Computed values

## HfZrO4 (hafnium zirconate) in Pc, #7, hydrogen interstitial complexed with zirconium-site aluminum, orthorhombic (polar), alternately stacked (001) planes of Hf and Zr, defect charge -2, C1 point symmetry
r2SCAN results
bond length r(H–Hf) at the defect centre (96-site cell, one-point Brillouin-zone sampling): 1.997 angstrom
net μ_spin: 0 Bohr magnetons